Calculated properties

According to HISS, YGe3 (Cmcm) has a N(E) within ~0.2 eV of EF of 0.249 states/eV per atom.

At the r2SCAN level, substitutional cerium on the lanthanum site (19-fold site) in Ti2La2SiO9 (C2/m, no. 12) (on 1 of 4 sublattice sites) (remark: doubtful: it includes the strain energy of another functional's geometry) shows a ΔE_sub of 0.56 eV.

According to PBEsol, Pb6S2Se3Te (C2/m, no. 12) has an E_form of -0.50 eV atom⁻¹.

At the optB88-vdW level, HfTiAg10 (I4/mmm) (remark: doubtful: it includes the strain energy of another functional's geometry) shows an energy relative to the composition-weighted average of HfAg5 and TiAg5 in their P4/mmm forms of -3.151 meV per atom.

At the r2SCAN level, a neutral platinum self-interstitial in Ga3Pt4Sr2As (C222, no. 21) (30-atom cell, μi = μi(pure element)) shows an E_f of 1.06 eV.

At the HSE06 level, BiLuO2 (R-3m, no. 166) shows a calculated E_gap of 0.00 eV.

At the PBEsol level, CrFe5Ni6 (C2/m) (remark: doubtful) shows a magnetization M of 1.11 μ_B/atom.

According to r2SCAN, the (100) facet of Cu5Ni4 (I4/mmm, no. 139) (thickness t = 11.2 Å) has a N(E) within ~0.2 eV of EF of 0.680 states/eV per atom, a spin polarization around the Fermi energy of -46.26 % and a largest local spin magnetic moment μ_spin of 0.880 Bohr magnetons.

At the PBEsol level, CdMgBa2 (P4/mmm, no. 123) shows an E_form of -0.18 eV atom⁻¹.

According to LDA, the (11-20) facet of SnPbMgSe3 (P3m1, no. 156) (thickness t = 4.1 Å) has an E_vac − E_VBM of 5.13 eV.

At the r²SCAN+rVV10 level, N substituting for O in Rb3WO3F3 (R3) (1 in 9) (remark: doubtful: differences from other cells or methods may come from unequal k-meshes, smearings or other settings) shows a largest local spin magnetic moment μ_spin of 0.611 Bohr magnetons.

According to PBEsol, a sheet of Hf2TaSSe5 has a N(E) within ~0.4 eV of EF of 0.317 states/eV per atom.

At the PBEsol level, Ag2LaMg (P63/mmc, no. 194) shows a lowest zone-center optical phonon frequency (negative if imaginary) of 52.97 1/cm.

At the PET-OMat-S (machine-learned potential) level, a neutral silver-on-platinum antisite (next to 2 Ag, 2 Hf and 8 Pt) in AgPt6Hf (P4/mmm, no. 123) (32-atom cell, μi = μi(pure element)) shows an E_f of 0.56 eV.

According to mBEEF, Pt2CuAl (Pmmm) has a mean atomic volume of 13.3 A^3/atom.

At the GAM level, the (100) facet of orthorhombic tungsten diphosphide (thickness t = 7.9 Å) (remark: doubtful: it includes the strain energy of another functional's geometry) shows a γ_surf of 2.32 J/m².

According to PBEsol, a neutral magnesium vacancy (site 1 of 3) in Cd3Mg3S5Se (Pm, no. 6) (24-atom host supercell) (remark: doubtful) has a total spin magnetic moment of the cell of 0.125 Bohr magnetons and a largest local spin magnetic moment μ_spin of 0.029 Bohr magnetons.

At the PBEsol level, Zr6Si2O15F (P1, no. 1) (near pair) shows an energy of the pair relative to the two isolated defects of 0.130 eV.

According to r²SCAN+SOC, a neutral copper-on-aluminum antisite in AlCu2Pt (I-4m2, no. 119) (32-atom cell, μi = μi(pure element)) has an E_f of 1.18 eV.

According to HSE06, Pd6Ti2HfZr3 (Cmmm, no. 65) has a mean atomic volume of 17.5 A^3/atom.

At the PBEsol level, W substituting for Ta in TaCo2 (Fd-3m) (1 in 8) (remark: doubtful) shows a total spin magnetic moment of the cell of 4.412 Bohr magnetons.

According to r2SCAN, the (100) facet of SnGaAg2Ba (P4/nmm, no. 129) (thickness t = 11.8 Å) has a mean NN distance of 2.853 angstrom, a slab thickness between the outermost nuclei of 9.828 angstrom and a shortest interatomic distance of 2.590 angstrom.

According to optPBE-vdW, substitutional bismuth on the indium site in 2H-indium monoarsenide (on 1 of 18 sublattice sites) (remark: doubtful) has a total spin magnetic moment of the cell of 0.247 Bohr magnetons and a largest local spin magnetic moment μ_spin of 0.024 Bohr magnetons.

At the HSE06 level, the (101) facet of Sn2Ta (I4/mcm, no. 140) (thickness t = 8.6 Å) shows a N(E) within ~0.2 eV of EF of 0.354 states/eV per atom.